Computed values

* barium manganese aluminum sulfide Ba₂MnAlS₅ (Cmc2₁): r²SCAN+rVV10 centre of gravity of the occupied S 3p states with respect to the top of the valence band -2.59 eV